step from cyclo[CCHCHCH(O)CHCH]* and O* (initial state) to cyclo[CCCHCH(O)CHCH]* and OH* (final state) on the Ir(100) facet
functional: r2SCAN+rVV10//rev-vdW-DF2
remark: the same calculation in rev-vdW-DF2 missed its lab check; the barrier may be too low, as DFT didn't follow the whole path
barrier height from the separately adsorbed reactants: 1.30 eV

reaction of adsorbed Al(CH<sub>3</sub>)<sub>3</sub> with adsorbed MoCl<sub>5</sub> to form adsorbed Al(CH<sub>3</sub>)<sub>3</sub>Cl and MoCl<sub>4</sub> on Mo(111)
functional: RPBE//rev-vdW-DF2
remark: only an estimate, as no saddle converged; further bonds break past the saddle; the top lies below the separated reactants or products
barrier height from the separately adsorbed reactants: 0.49 eV

step in which adsorbed CH<sub>3</sub>OH and adsorbed Br react to give adsorbed CH<sub>3</sub>O and adsorbed HBr on W(110)
functional: optB88-vdW//rev-vdW-DF2
remark: the same calculation in rev-vdW-DF2 missed its lab check
barrier height from the separately adsorbed reactants: 1.27 eV

reaction SiH<sub>4</sub>* + I* → SiH<sub>3</sub>* + HI* on Si-terminated Mo<sub>5</sub>Si<sub>3</sub>(110)
functional: rev-vdW-DF2
remark: this method missed its lab check; the barrier may be too low, as DFT didn't follow the whole path; a much lower path may exist
barrier height from the separately adsorbed reactants: 2.37 eV

acac* + H<sub>2</sub>O<sub>2</sub>* → Hacac* + OOH* on Ni(111), Hacac: acetylacetone (enol), acac: acetylacetonate
functional: optB88-vdW//rev-vdW-DF2
remark: the same calculation in rev-vdW-DF2 missed its lab check; only an estimate, as no saddle converged; a reactant or product has no intact minimum
barrier height from the separately adsorbed reactants: 0.28 eV

the reaction Rh(CH2CHCHCH2)(Cp)* + O* → Rh(Cp)* + CH2CHCHCH2O* on Rh(211) precovered with 7.9 O per nm², 1.78 nm² cell
functional: rev-vdW-DF2
remark: this method missed its lab check on clean surfaces' barriers; the layer rearranges into a higher form than its reference, and a lower one may exist
barrier height from the separately adsorbed reactants: 2.12 eV

reaction Ru(Me-amd)2(CO)2* + O* → Ru(Me-amd)2(CO)* + CO2* on Ru(0001) precovered with 5.0 O per nm², 1.59 nm² cell, Me-amd: N,N'-dimethylacetamidinate
functional: optB88-vdW//rev-vdW-DF2
remark: the same calculation in rev-vdW-DF2 missed its lab check on clean surfaces' barriers; the barrier may be far too high, as the path may not begin at the reactant's lowest pose; a lower path, on which other bonds change too, may exist; the barrier may be too low, as DFT didn't follow the whole path; DFT didn't follow the whole path
barrier height from the separately adsorbed reactants: 2.67 eV

step in which adsorbed CH<sub>2</sub>CHO and adsorbed O react to give adsorbed CH<sub>2</sub>CO and adsorbed OH on Pt(111)
functional: rev-vdW-DF2
remark: this method missed its lab check
barrier height from the separately adsorbed reactants: 1.17 eV

step HfF<sub>4</sub>* + SiH<sub>3</sub>* → HfF<sub>3</sub>* + SiH<sub>3</sub>F* on the Si-terminated (210) facet of HfSi (axes b < c < a)
functional: r2SCAN+rVV10//rev-vdW-DF2
remark: the same calculation in rev-vdW-DF2 missed its lab check
barrier height from the separately adsorbed reactants: 1.05 eV

ZrI<sub>4</sub>* + H* → ZrI<sub>3</sub>* + HI* on Al-terminated D0₂₃-ZrAl<sub>3</sub>(110)
functional: optB88-vdW//rev-vdW-DF2
remark: the same calculation in rev-vdW-DF2 missed its lab check; the saddle is only one stage's, and another may be higher; DFT didn't follow the whole path
barrier height from the separately adsorbed reactants: 2.23 eV

reaction Ni(Me-amd)2* + H* → Ni(Me-amd)* + HMe-amd* on Ni/Si-terminated NiSi(010) (axes b < a < c), HMe-amd: N,N'-dimethylacetamidine, Me-amd: N,N'-dimethylacetamidinate
functional: rev-vdW-DF2
remark: this method missed its lab check; the surface itself rearranges; only an estimate, as no saddle converged
barrier height from the separately adsorbed reactants: 0.80 eV

reaction Mo(NH2)Cp2* + H* → Mo(NH2)(Cp)* + CpH* on Mo/N-terminated β-Mo2N(001)
functional: optB88-vdW//rev-vdW-DF2
remark: the same calculation in rev-vdW-DF2 missed its lab check; an adsorbate's ring lies on the surface, and has nearly left its metal; only an estimate, as no saddle converged
barrier height from the separately adsorbed reactants: 1.75 eV

elementary step Hf(NH)F4* + H* → Hf(NH)F3* + HF* on Hf/N-terminated HfN(100)
functional: RPBE//rev-vdW-DF2
remark: freeing the products takes more than this barrier; only an estimate, as no saddle converged; a reactant or product has no intact minimum
barrier height from the separately adsorbed reactants: 2.94 eV

reaction H<sub>2</sub>* + I* -> HI* + H* on molybdenum/silicon-terminated tetragonal MoSi<sub>2</sub>(110)
functional: RPBE//rev-vdW-DF2
barrier height from the separately adsorbed reactants: 1.36 eV

surface reaction TiF<sub>4</sub>(ads) + H(ads) → TiF<sub>3</sub>(ads) + HF(ads) on Si/Ti-terminated Ti<sub>5</sub>Si<sub>3</sub>(0001)
functional: r2SCAN+rVV10//rev-vdW-DF2
remark: the same calculation in rev-vdW-DF2 missed its lab check; run without spin, with rev-vdW-DF2's change with spin added; the program warned about an electronic state
barrier height from the separately adsorbed reactants: 2.99 eV

elementary step Al(C2H5)2* + RuCl2(CO)3* → Al(C2H5)2Cl* + RuCl(CO)3* on Al/Ru-terminated RuAl(110)
functional: r2SCAN+rVV10//rev-vdW-DF2
remark: the same calculation in rev-vdW-DF2 missed its lab check; a much lower path may exist; only an estimate, as no saddle converged; the slab's lower magnetic state isn't used
barrier height from the separately adsorbed reactants: 1.41 eV

the reaction Al(CH3)2Cl* + NiCl2* → Al(CH3)2Cl2* + NiCl* on Al-terminated Ni2Al3(10-11)
functional: rev-vdW-DF2
remark: this method missed its lab check; a lower path, on which other bonds change too, may exist
barrier height from the separately adsorbed reactants: 0.85 eV

reaction H2O* + O* → 2 OH* on Al/Co-terminated CoAl(110) precovered with 6.6 AlCl per nm², supercell area of 0.91 nm²
functional: RPBE//rev-vdW-DF2
remark: an adsorbed state may be short-lived
barrier height from the separately adsorbed reactants: 0.31 eV

reaction HI* + O* → OH* + I* on Si-terminated ZrSi2(021) (axes c < a < b)
functional: r2SCAN+rVV10//rev-vdW-DF2
remark: the same calculation in rev-vdW-DF2 missed its lab check
barrier height from the separately adsorbed reactants: 0.25 eV

reaction H2* + Cl* → HCl* + H* on Ni-terminated δ-Ni2Si(100) (axes b < a < c) precovered with 5.7 Cl per nm², supercell area of 1.05 nm²
functional: r2SCAN+rVV10//rev-vdW-DF2
remark: the same calculation in rev-vdW-DF2 missed its lab check on clean surfaces' barriers
barrier height from the separately adsorbed reactants: 1.20 eV

reaction H<sub>2</sub>O* + I* → HI* + OH* on Al/Cu-terminated η2-CuAl(001) (axes b < c < a)
functional: optB88-vdW//rev-vdW-DF2
remark: the same calculation in rev-vdW-DF2 missed its lab check; a lower minimum lies just before the saddle
barrier height from the separately adsorbed reactants: 1.01 eV

the reaction MoBr4* + Si* → MoBr3* + SiBr* on Si-terminated Mo3Si(110) precovered with 17.7 Si per nm², 1.35 nm² cell
functional: RPBE//rev-vdW-DF2
remark: the surface itself rearranges; the barrier may be too high, as the path starts above the reactants' lowest state; the search may have missed a lower arrangement of the layer; a lower path, on which other bonds change too, may exist; the barrier may be too low, as DFT didn't follow the whole path; DFT didn't follow the whole path
barrier height from the separately adsorbed reactants: 1.36 eV

surface reaction Me-amd(ads) + HCOOH(ads) → HMe-amd(ads) + HCOO(ads) on Co(0001), HMe-amd: N,N'-dimethylacetamidine, Me-amd: N,N'-dimethylacetamidinate
functional: optB88-vdW//rev-vdW-DF2
remark: the same calculation in rev-vdW-DF2 missed its lab check
barrier height from the separately adsorbed reactants: 0.21 eV

the reaction Ti(CH3)Cl3* + H* → Ti(CH3)Cl2* + HCl* on N/Ti-terminated TiN(100)
functional: optB88-vdW//rev-vdW-DF2
remark: the same calculation in rev-vdW-DF2 missed its lab check; freeing the products takes more than this barrier; the path's real top is probably higher; only an estimate, as no saddle converged; a reactant or product has no intact minimum
barrier height from the separately adsorbed reactants: 2.19 eV